Simulation summary

InAlP2 in P-4m2, indium-site cadmium, dopant-favourable growth limit, (Δμ_Cd, Δμ_In) = (-0.07, -0.49) eV with respect to the elements; r2SCAN with HSE06 band edges (remark: not checked against measurements); formation energy with Fermi level at valence band top (charge 0): 1.20 eV; formation energy with Fermi level at valence band top (charge -1): 1.34 eV; formation energy with Fermi level in mid gap: 0.21 eV